Simulation summary

Formula	Symmetry	Theory	Ag-projected mean phonon frequency [cm⁻¹]	Ho-projected mean phonon frequency [cm⁻¹]	Te-projected mean phonon frequency [cm⁻¹]
HoAgTe2	P-421m	r2SCAN+rVV10	69	92	106